First-principles data

compound  system  method  remark  thermochemical threshold energy at 0 K [eV]
the gas-phase dissociative electron attachment e⁻ + InH2I → InH2 + I⁻  -  r2SCAN-D4//ωB97X-D3(BJ)  not checked against measurements  0.03
H⁺ fragment ion production via e⁻ + TaHF → TaF + H⁺ + 2e⁻ in the gas phase  -  r2SCAN-D4//ωB97X-D3(BJ)  not checked against measurements; a ground state's spin is unsure  16.72
gas-phase dissociative ionization e⁻ + BiMe2 → BiMe + CH3⁺ + 2 e⁻  -  r2SCAN-D4//ωB97X-D3(BJ)  not checked against measurements  11.77
F⁺ fragment ion production via e⁻ + InF3(CO) → InF2(CO) + F⁺ + 2e⁻ in the gas phase  -  CCSD(T)//ωB97X-D3(BJ)  not checked against measurements  22.02
gas-phase dissociative electron attachment e⁻ + Ru(allyl)Br(CO)3 → Ru(allyl)(CO)3⁻ + Br  -  B2GP-PLYP-D3(BJ)//ωB97X-D3(BJ)  not checked against measurements  0.67
gas-phase dissociative electron attachment e⁻ + GaMe2(SH) → GaMe(SH) + CH3⁻  -  ωB97M-V//ωB97X-D3(BJ)  not checked against measurements  3.14
dissociative ionization of gaseous C2F3I to CFI⁺ + CF2 + 2e⁻ by electron impact  parent molecule: trifluoroiodoethylene  CCSD(T)//ωB97X-D3(BJ)  -  12.96
gas-phase ion-pair formation e⁻ + BMe3(AsH3) → BMe2(AsH3)⁺ + CH3⁻ + e⁻  -  CCSD(T)//ωB97X-D3(BJ)  not checked against measurements  9.30
gas-phase dissociative electron attachment e⁻ + CpH → C5H5⁻ (SMILES [C]1=CCC=C1) + H  parent molecule: cyclopentadiene  B2GP-PLYP-D3(BJ)//ωB97X-D3(BJ)  not checked against measurements  3.82
the gas-phase dissociative ionization e⁻ + Pd(PF3)2 → Pd(PF3) + PF3⁺ + 2 e⁻  -  ωB97M-V//ωB97X-D3(BJ)  not checked against measurements  12.57
the gas-phase ion-pair formation e⁻ + SO2(OH) → SO(OH)⁺ + O⁻ + e⁻  -  r2SCAN-D4//ωB97X-D3(BJ)  not checked against measurements  11.43
reaction WH2Cl(g) + e⁻ → WHCl⁻(g) + H(g)  -  CCSD(T)//ωB97X-D3(BJ)  not checked against measurements  1.47